- near-interface oxygen vacancy in a-SiO₂/a-InGaZnO₄, 1.5 Å into the amorphous SiO2 from interface 2, at a site bonded to 2 Si, Fermi level at the VBM of amorphous InGaZnO4, against O2 molecules: HSE06 hybrid DFT (remark: one site in one model; includes a wider rearrangement of the stack; not converged with the cell's size; not checked against measurements) formation energy, charge state +2 -3.06 eV
- one N atom replacing one O atom in amorphous In-Ga-Zn oxide (In:Ga:Zn atomic ratio 4:1:1), at an O site originally bonded to Ga at 1.82 Å, In at 2.11 Å, In at 2.17 Å, Fermi level at the conduction band minimum, against ½N2 and ½O2: HSE06 hybrid DFT (remark: a learned potential made the glass; not checked against measurements, and a related check on crystals missed; a single hole may be bound too weakly; one site in one model) formation energy of the defect in the 0 charge state 4.79 eV